Calculated properties

rev-vdW-DF2 predicts that the Sb_Al point defect in the uppermost plane of the Al-terminated (110) facet of γ-TiAl (indexed on the four-atom unit cell) (remark: this method missed its lab check on pure metals) has a ΔE for host + SbH3(g) → host with Sb in place of one Al + 3/2 H2(g) + Al(s) of -2.31 eV and an energy change on moving the impurity to this site from an equivalent site 5.5 Å below the surface of -1.12 eV.

r2SCAN gives the Ru_Zr defect in m-zirconium dioxide (lowest-energy structure taken separately for each charge) (remark: the supercell may bias an open shell's anisotropy; not checked against measurements) a P_min (q = 0), lowest principal value of the elastic dipole tensor Pij (P > 0 for expansion) of -10.0 eV, a median of the three elastic dipole tensor eigenvalues for the defect with charge 0 (positive when the crystal tends to expand) of -2.0 eV and a maximum eigenvalue of the elastic dipole tensor Pij for q = 0 (positive = expansive) of 1.1 eV.